DFT results

Task: estimate the r²SCAN result for Mg5Zn3 (C2/m).
Answer: volume 19.0 A^3/atom

Q: What does r²SCAN give for Ca4Au3In (Pmmm)?
A: The absorption cross section per unit volume of a small sphere in water from 400 to 700 nm is 41 μm²/μm³ and the absorption cross section per unit volume of a small sphere in water from 700 to 1350 nm is 3.7 μm²/μm³.